First-principles data

* CuPd₂Ge (#225): r2SCAN formation energy -0.30 eV/atom
* CoRu₅W₂ (#38): HSEsol+SOC density of states within about 0.2 eV of the Fermi level 0.545 states/eV per atom
* AlCuNi₂ (#10): PBEsol (remark: doubtful) mean Fermi velocity 3.183 10⁵ m/s
* Ga₂NiCo₄Rh (#166): SevenNet-l3i5 (machine-learned potential) formation energy -0.09 eV/atom